Si(100)-(2×1), with one F on each dimer atom, Cl atom (bonded to Zr; one of 4 alike) of intact adsorbed ZrCl4, coverage 0.85 per nm²
functional: r2SCAN on r2SCAN+rVV10 geometries
remark: at best metastable, as a reacted form is lower
Bader charge on Cl in the ground state: -0.55 e
final-state Bader charge of Cl, including the core-hole charge: 0.12 e
core-hole-induced increase in the adsorbate's Bader electron count (overestimates CT): 0.11
full span of initial-state Cl 2p3/2 XPS shifts within the set of like atoms (highest − lowest): 0.32 eV

clean Pt(111), Cl atom (bonded to Mo, and to Pt of the surface; Cl-Mo 2.37 Å, Cl-surface Pt 2.53 Å) of intact adsorbed MoO2Cl2, areal coverage of 0.94 per square nanometer
functional: r2SCAN on r2SCAN+rVV10 geometries
remark: partly dissociated, with a bond stretched by over 18%
Bader charge on Cl in the ground state: -0.43 e
final-state Bader charge of Cl, including the core-hole charge: 0.03 e
core-hole-induced increase in the adsorbate's Bader electron count (overestimates CT): 0.68

hydroxyl-covered monoclinic HfO2(-111) with OH densities of 2.3 nm⁻² (terminal) and 2.3 nm⁻² (bridging), Cl atom (in Cl4W; bonded to W) of the adsorbed product of the step O-H* + WCl5 → O-WCl4* + HCl, areal coverage of 0.76 per square nanometer
functional: r2SCAN on r2SCAN+rVV10 geometries
remark: the product may have lower forms
Bader charge on Cl in the ground state: -0.53 e
final-state Bader charge of Cl, including the core-hole charge: 0.10 e
core-hole-induced increase in the adsorbate's Bader electron count (overestimates CT): 0.30

hydroxylated monoclinic ZrO2(001), with 7.5 bridging OH per nm², Cl atom (in CH3AlCl; bonded to Al, and to Zr of the surface; accepting an H bond from O) of the adsorbed product of the step O-H* + AlMe2Cl → O-AlMeCl* + CH4, coverage 0.93 per nm²
functional: r2SCAN on r2SCAN+rVV10 geometries
remark: the product may have lower forms
Bader charge on Cl in the ground state: -0.78 e
final-state Bader charge of Cl, including the core-hole charge: -0.02 e
core-hole-induced increase in the adsorbate's Bader electron count (overestimates CT): 0.20

(2×2)-O_fcc/Ir(111) at θ_O = 0.25, Cl atom (in Cl3OW; bonded to W, and to Ir of the surface; one of 3 alike) of reacted WOCl4 (split into Cl3OW (on Ir and O) and Cl (on Ir)), areal coverage of 0.98 per square nanometer
functional: r2SCAN on r2SCAN+rVV10 geometries
remark: other products may be lower
Bader charge on Cl in the ground state: -0.44 e
final-state Bader charge of Cl, including the core-hole charge: 0.02 e
core-hole-induced increase in the adsorbate's Bader electron count (overestimates CT): 0.68
full span of initial-state Cl 2p3/2 XPS shifts within the set of like atoms (highest − lowest): 0.12 eV

bare In0.5Ga0.5As(110) surface, Cl atom (bonded to Mo) of intact adsorbed MoO2Cl2, areal coverage of 0.69 per square nanometer
functional: r2SCAN on r2SCAN+rVV10 geometries
remark: the alloy is an ordered stand-in; less sure, as electrons probably drifted into a level that the hole pulls down
final-state Bader charge of Cl, including the core-hole charge: 0.10 e
core-hole-induced increase in the adsorbate's Bader electron count (overestimates CT): 0.50

Ge(100)-(2×1), with one H on each dimer atom, Cl atom (in Cl2MoO2; bonded to Mo; one of 2 alike) of reacted MoO2Cl2 (inserted into a surface Ge-Ge bond), coverage 0.78 per nm²
functional: r2SCAN on r2SCAN+rVV10 geometries
remark: other products may be lower
Bader charge on Cl in the ground state: -0.54 e
full span of initial-state Cl 2p3/2 XPS shifts within the set of like atoms (highest − lowest): 0.18 eV

AlCTa2 (P63/mmc, hexagonal), Cl interstitial migration, highest saddle on the three-dimensional diffusion path, nearest neighbours of Cl: 3 Ta, host C displaced from lattice positions
functional: r²SCAN
net Bader charge of chlorine: -1.06 e
V_Bader(Cl): 15.7 Å^3

Ru(0001) surface with a 1/4 ML p(2×2) oxygen adlayer in hcp hollow sites, Cl atom (in Cl4W; bonded to W, and to 2 Ru of the surface; Cl-W 2.57 Å, Cl-surface Ru 2.51 to 2.62 Å) of reacted WCl6 (split into Cl4W (on O and Ru) and 2 × Cl (on Ru)), areal coverage of 0.99 per square nanometer
functional: r2SCAN on r2SCAN+rVV10 geometries
remark: other products may be lower
Bader charge on Cl in the ground state: -0.50 e
final-state Bader charge of Cl, including the core-hole charge: -0.02 e
core-hole-induced increase in the adsorbate's Bader electron count (overestimates CT): 0.68

clean Co(0001), Cl atom (in AlCl2; bonded to Al, and to 3 Co of the surface) of the adsorbed product of the step AlCl3 → AlCl2* + Cl*, areal coverage of 1.19 per square nanometer
functional: r2SCAN on r2SCAN+rVV10 geometries
remark: the product may have lower forms
Bader charge on Cl in the ground state: -0.70 e
final-state Bader charge of Cl, including the core-hole charge: -0.12 e
core-hole-induced increase in the adsorbate's Bader electron count (overestimates CT): 0.63

hydroxylated anatase TiO2 (001) facet with 4.7 singly coordinated OH groups per nm², Cl atom (bonded to Zr, and to Ti of the surface; one of 3 alike) of intact adsorbed ZrCl4, areal coverage of 0.78 per square nanometer
functional: r2SCAN on r2SCAN+rVV10 geometries
remark: the real surface's full reconstruction is left out
Bader charge on Cl in the ground state: -0.65 e
final-state Bader charge of Cl, including the core-hole charge: 0.03 e
core-hole-induced increase in the adsorbate's Bader electron count (overestimates CT): 0.28
full span of initial-state Cl 2p3/2 XPS shifts within the set of like atoms (highest − lowest): 0.19 eV

Ti2AlC (P63/mmc), interstitial Cl, most stable site, Cl next to 2 Ti and 3 Al
functional: r²SCAN
net Bader charge of chlorine: -1.28 e
V_Bader(Cl): 19.8 Å^3

Mo(110)/a-Al2O3/Mo(110) MIM structure with 6.2 added oxygen atoms per nm², added Cl atom (bonded to 2 Al at 2.22 to 2.49 Å and 1 Mo at 2.48 Å; 2.2 Å into the amorphous Al2O3 from the electrode's outer plane) at interstitial Cl (2.2 Å into the amorphous Al2O3 from the electrode's outer plane) in a stack
functional: r²SCAN
remark: one small model of the interface; the stack has a lower, rebuilt form; includes a wider rearrangement of the stack
Bader charge on Cl in the ground state: -0.85 e
number of electrons gained by the core-ionized atom in bands within ~1 eV of EF: 0.00

a-SiO2 terminated by OSi(CH3)3 (2.1 nm⁻²) and OH (2.1 nm⁻²), Cl atom (bonded to Si of the surface) of reacted BCl3 (split into CH3BCl2 (with CH3 from the slab, with no bond to the surface) and Cl (on Si)), areal coverage of 0.69 per square nanometer
functional: r2SCAN on r2SCAN+rVV10 geometries
remark: one small patch, and a learned potential made the glass; the surface is metastable, as it has a lower form; other products may be lower
Bader charge on Cl in the ground state: -0.78 e
final-state Bader charge of Cl, including the core-hole charge: 0.01 e
core-hole-induced increase in the adsorbate's Bader electron count (overestimates CT): 0.20

bare Rh(111), Cl atom (bonded to Si) of intact adsorbed SiMeCl3, coverage 1.01 per nm²
functional: r2SCAN on r2SCAN+rVV10 geometries
remark: at best metastable, as a reacted form is lower; the hole is probably overscreened in this small cell; a charge-transfer final state, so the main line may lie higher
final-state Bader charge of Cl, including the core-hole charge: -0.10 e
core-hole-induced increase in the adsorbate's Bader electron count (overestimates CT): 0.59

bare W(110), Cl atom (bonded to 3 W of the surface; one of 2 alike) of the adsorbed product of the step WCl4* → WCl3* + Cl* (earlier: WCl5 dissociates at its bond to Cl), coverage 0.88 per nm²
functional: r2SCAN on r2SCAN+rVV10 geometries
remark: the product may have lower forms
Bader charge on Cl in the ground state: -0.62 e
final-state Bader charge of Cl, including the core-hole charge: -0.11 e
core-hole-induced increase in the adsorbate's Bader electron count (overestimates CT): 0.57

clean Cu(110), Cl atom (in Cl4Mo; bonded to Mo, and to Cu of the surface; one of 2 alike) of the adsorbed product of the step MoCl5 → MoCl4* + Cl*, areal coverage of 0.93 per square nanometer
functional: r2SCAN on r2SCAN+rVV10 geometries
remark: the product may have lower forms
Bader charge on Cl in the ground state: -0.56 e
final-state Bader charge of Cl, including the core-hole charge: -0.02 e
core-hole-induced increase in the adsorbate's Bader electron count (overestimates CT): 0.65

Cu2O (Pn-3m), Cl on O's site next to interstitial H, charge -2, atom: Cl with 5 Cu at 2.24 to 2.67 Å and 1 O at 2.82 Å, part of the defect
functional: r²SCAN
ground-state Bader charge of Cl: -0.69 e

an extra Cl atom in amorphous Ru80P20, in one cell, at the most stable site, with nearby atoms Ru 2.30, Ru 2.30, Ru 2.37, Ru 2.37, Ru 2.59, Ru 2.93 Å away
functional: r²SCAN
remark: a learned potential made the glass
Bader effective charge of Cl: -0.51 e
partial atomic volume Ω_Cl (rough estimate): 16.5 Å^3
greatest distance moved by a host atom (one of the ruthenium atoms): 1.26 Å